Simulation summary

We ran PBEsol on Heusler UNi2Sn and found that its K0 is 163 GPa.
We ran PET-OMat-S (machine-learned potential) on Pb2CdS3 [Immm, orthorhombic] and found that its K0 is 54 GPa.
We ran SevenNet-0 (machine-learned potential) on BeHg3Te4 [P-4m2, tetragonal] and found that its K0 is 40 GPa.
We ran PET-OMAD-S (machine-learned potential) on Cd2SnS3 [Immm] and found that its K0 is 73 GPa.
We ran r2SCAN on GaVO4 [Cmmm, orthorhombic] and found that its K0 is 213 GPa.
We ran PBEsol on TaCo2Al5 [I4/mmm] and found that its K0 is 157 GPa.
When Zn2SnSiSb4 [I-4, tetragonal] is calculated with PET-OMAD-S (machine-learned potential), the K0 is 51 GPa.
When TaAg5Zn4 [P4/mmm, tetragonal] is calculated with PBEsol, the K0 is 126 GPa.
When LaRhAl4Si2 [P4/mmm, tetragonal] is calculated with PET-MAD-S 1.6 (machine-learned potential), the K0 is 96 GPa.
When Sc5As4S [I4/mmm] is calculated with r2SCAN, the K0 is 94 GPa.
When SrAg4Sn [F-43m, cubic] is calculated with PET-OMAD-S (machine-learned potential), the K0 is 72 GPa.
When Pt4Ni4Ga [I4/mmm] is calculated with MACE-MPA-0 (machine-learned potential), the K0 is 218 GPa.
When SrZnGa2 [Cmcm] is calculated with MACE-MPA-0 (machine-learned potential), the K0 is 39 GPa.
When Mo3Cr2 [P4/mmm, tetragonal] is calculated with PET-OMat-S (machine-learned potential), the K0 is 235 GPa.
We ran LC-ωPBE on Ti2RuNiBi2 [I-42d, tetragonal] and found that its K0 is 168 GPa.
When MoIr7 [P-6m2, hexagonal] is calculated with PET-OMat-S (machine-learned potential), the K0 is 328 GPa.
We ran r2SCAN on ZnIrF6 [R-3, rhombohedral] and found that its K0 is 39 GPa.
When MnWCr10 [P-1, triclinic] is calculated with PBEsol, the K0 is 285 GPa.
When Tl2Se [P-3m1] (on the lattice of In2Se) is calculated with WC, the K0 is 48 GPa.
When Sr2PdAg [P21/m] is calculated with MACE-MPA-0 (machine-learned potential), the K0 is 31 GPa.
We ran PET-OMat-S (machine-learned potential) on Rh5Fe [P4/mmm, tetragonal] (remark: not the ground state) and found that its K0 is 72 GPa.
When WO2 [Fm-3m, cubic] is calculated with PET-MAD-S 1.6 (machine-learned potential), the K0 is 288 GPa.
We ran PBEsol on TiSiO4 [Cmmm, orthorhombic] and found that its K0 is 256 GPa.
We ran r2SCAN on MgTaRuCu [F-43m, cubic] and found that its K0 is 173 GPa.
When NbMoPtAl5 [Pmm2, orthorhombic] is calculated with PET-OMAD-S (machine-learned potential), the K0 is 146 GPa.
We ran PET-OMat-S (machine-learned potential) on ScCuPb [P63mc, hexagonal] and found that its K0 is 76 GPa.
We ran PBEsol on SrPdFeAl5 [Imm2, orthorhombic] and found that its K0 is 75 GPa.
When Ti2Cr6C4AsP3 [Cm, monoclinic] is calculated with SevenNet-0 (machine-learned potential), the K0 is 179 GPa.
We ran MACE-MPA-0 (machine-learned potential) on Ga8P4As3Sb [P3m1, trigonal] and found that its K0 is 70 GPa.
When In5N3As2 [C2] is calculated with PBEsol, the K0 is 92 GPa.
We ran MACE-MPA-0 (machine-learned potential) on MnCu5P [P4/mmm, tetragonal] and found that its K0 is 124 GPa.
When V2Ni3Pd3 [Fmmm] is calculated with MACE-MPA-0 (machine-learned potential), the K0 is 193 GPa.